tin germanide (SnGe) [P63/mmc, no. 194] / DFT-r2SCAN / theoretical density 6.551 g/cc / mean nearest-neighbour (NN) spacing 2.895 Å / unit-cell parameter a 4.059 Å / cell parameter along the c axis 6.799 Å / shortest Sn–X distance (X any atom) 2.895 Å
cubic lead titanate, relaxed from Pmmm / DFT-PBEsol / theoretical density 8.345 g/cc / mean nearest-neighbour (NN) spacing 2.123 Å / unit-cell parameter a 3.921 Å / shortest Pb–X distance (X any atom) 2.773 Å; vs measured: a = 3.964 Å (cubic perovskite, cubic phase); PbTiO3 (tetragonal, P4mm): density 7.95 g/cm³ (single crystal, 293 K)